junction between PbZrO<sub>3</sub> and PbSnO<sub>3</sub>, (001) orientation, at the in-plane lattice constant of SrZrO<sub>3</sub> by a dielectric-dependent hybrid with spin–orbit coupling → valence-band offset (PbZrO<sub>3</sub> minus PbSnO<sub>3</sub>) 0.346 eV, calculated E<sub>g</sub>(PbZrO<sub>3</sub>) 3.61 eV, calculated E<sub>g</sub>(PbSnO<sub>3</sub>) 3.03 eV
Fm-3m LiH(100) on P63/mmc WSe2(0001) by r2SCAN+rVV10 with HSE06 band edges → valence-band offset (LiH minus WSe<sub>2</sub>) -0.213 eV, conduction-band offset (LiH minus WSe<sub>2</sub>) 2.34 eV
hexagonal Nb<sub>3</sub>Se<sub>4</sub>(11-20) on cubic TiC(100) by r2SCAN+rVV10 → work per unit area to separate the interface into two free surfaces 0.927 J m-2, minimum distance across the interface d<sub>min</sub> 1.92 Å, work function difference (Nb<sub>3</sub>Se<sub>4</sub> minus TiC) 0.182 eV
Fd-3m NdMg2(110) on F-43m HfPdSn(110) by r2SCAN+rVV10 with HSE06 band edges (remark: this method failed a lab check: a barrier's change between two metals on one substrate; 4f levels left out) → n-type barrier height 0.185 eV, p-type barrier height 0.396 eV
amorphous Sc<sub>0.7</sub>Si<sub>0.3</sub>O<sub>1.65</sub>–GaN interface by r2SCAN with hybrid band edges (remark: a learned potential made the glass; this method failed a lab check: barrier for electrons) → conduction-band offset (Sc<sub>0.7</sub>Si<sub>0.3</sub>O<sub>1.65</sub> minus GaN) 2.76 eV
Cu(001) on TeO<sub>2</sub>(100) by r2SCAN+rVV10 → equilibrium interface separation d<sub>eq</sub> 1.81 Å
oP<sub>10</sub>-CrB<sub>4</sub>(001) contact to monoclinic Ag<sub>2</sub>ZnSiO<sub>4</sub>(010) by r2SCAN+rVV10 with HSE06 band edges (remark: this method failed a lab check: a barrier's change between two metals on one substrate) → n-type barrier height 0.380 eV, p-type barrier height 1.80 eV
TiO<sub>2</sub>(101) (I4<sub>1</sub>/amd) on a zinc-blende ZnTe(110) substrate by r2SCAN+rVV10 with HSE06 band edges → valence-band offset (TiO<sub>2</sub> minus ZnTe) -3.08 eV, conduction-band offset (TiO<sub>2</sub> minus ZnTe) -1.52 eV
fcc Pd(110) on rhombohedral NdAlO<sub>3</sub>(10-14) by r2SCAN+rVV10 (remark: this method failed a lab check: work of separation) → work per unit area to separate the interface into two free surfaces 1.51 J m-2
single-layer GeSe/Ag(100) by r2SCAN+rVV10 with HSE06 band edges (remark: this method failed a lab check: a barrier's change between two contacts, against spectra) → n-type barrier height 0.713 eV, p-type barrier height 1.16 eV
Pnnm CaBr2(010) on Pm-3m K3AuO(110) by r2SCAN+rVV10 with HSE06 band edges → valence-band offset (CaBr<sub>2</sub> minus K<sub>3</sub>AuO) -4.76 eV, conduction-band offset (CaBr<sub>2</sub> minus K<sub>3</sub>AuO) -0.282 eV
P63/mmc Zn(0001) on Fm-3m ZrN(100) by r2SCAN+rVV10 → work per unit area to separate the interface into two free surfaces 1.50 J m-2, minimum distance across the interface d<sub>min</sub> 2.33 Å, work function difference (Zn minus ZrN) 2.25 eV
hexagonal MgB<sub>2</sub>(0001) on InSe(0001) (P-6m2) by r2SCAN+rVV10 (remark: this method failed a lab check: work of separation) → work per unit area to separate the interface into two free surfaces 1.37 J m-2
Cu(001) on Sr-ended SrHfO<sub>3</sub>(101) by r2SCAN+rVV10 → equilibrium interface separation d<sub>eq</sub> 2.31 Å
orthorhombic NiGe(001) on hexagonal AlN(11-20) by r2SCAN+rVV10 → minimum distance across the interface d<sub>min</sub> 1.94 Å, dipole-induced potential shift at the interface 0.601 eV
CoAl(110) on Sr-ended SrZrO<sub>3</sub>(101) by r2SCAN+rVV10 (remark: this method failed a lab check: a work of adhesion's change between two substrates) → reversible work per unit area to separate the interface into two free surfaces 1.39 J m-2, adhesion energy W<sub>ad</sub> (capped at twice the metal's surface energy) 1.39 J m-2, contact angle 119 °
rhombohedral Bi(01-12) on orthorhombic Si<sub>2</sub>CN<sub>4</sub>(100) by r2SCAN+rVV10 (remark: this method failed a lab check: work of separation) → work per unit area to separate the interface into two free surfaces 0.555 J m-2
P4/mmm TiAlN2(001) [rock salt (100)] on P6/mmm La10Si8O3(10-10) by r2SCAN+rVV10 → work per unit area to separate the interface into two free surfaces 1.59 J m-2, minimum distance across the interface d<sub>min</sub> 2.61 Å, work function difference (TiAlN<sub>2</sub> minus La<sub>10</sub>Si<sub>8</sub>O<sub>3</sub>) -1.32 eV
cubic RuAl(100) on orthorhombic Sb<sub>2</sub>Se<sub>3</sub>(100) by r2SCAN+rVV10 (remark: this method failed a lab check: work of separation) → work per unit area to separate the interface into two free surfaces 3.46 J m-2
P-6m2 WC(10-10) on I4/mcm Fe2B(101) by r2SCAN+rVV10 → work per unit area to separate the interface into two free surfaces 4.40 J m-2, minimum distance across the interface d<sub>min</sub> 1.61 Å, work function difference (WC minus Fe<sub>2</sub>B) 1.21 eV
Pnma LaCrO3(100) on Cmce BaSiN2(010) by r2SCAN+rVV10 → work per unit area to separate the interface into two free surfaces 0.707 J m-2, minimum distance across the interface d<sub>min</sub> 2.64 Å, dipole-induced potential shift at the interface 1.84 eV
tetragonal MgAs<sub>4</sub>(101) on a tetragonal AgAlS<sub>2</sub>(110) substrate, fit 2 by r2SCAN+rVV10 with HSE06 band edges → valence-band offset (MgAs<sub>4</sub> minus AgAlS<sub>2</sub>) 1.30 eV, conduction-band offset (MgAs<sub>4</sub> minus AgAlS<sub>2</sub>) -0.487 eV
Mn<sub>5</sub>Co<sub>6</sub>Ga (Cmmm), (132) face by r²SCAN → surface energy 2.31 J m-2
monoclinic Y<sub>2</sub>Si<sub>2</sub>O<sub>7</sub>(110) on cubic CdSe(110) by r2SCAN+rVV10 → work per unit area to separate the interface into two free surfaces 0.535 J m-2, minimum distance across the interface d<sub>min</sub> 2.24 Å, dipole-induced potential shift at the interface -1.11 eV